Computed values

the intermediate in the aqueous cleavage of the V-O bond of VO(OH)2-OVO(OH)2 (a cluster model of V2O5) by HF with H3O⁺, 3 further explicit waters, etchant at 1 mol/L, its parts already together, a path on which the metal first binds the new group; at this point: with the bond whole and a new group other than water on the metal | ωB97M-V/SMD//B3LYP-D4 | V-O Wiberg bond order (bond to the leaving group): 0.77 | intrinsic atomic orbital charge on the central V: 1.51 e | intrinsic atomic orbital charge on the leaving O: -0.74 e | V-F Wiberg bond order (new bond): 0.68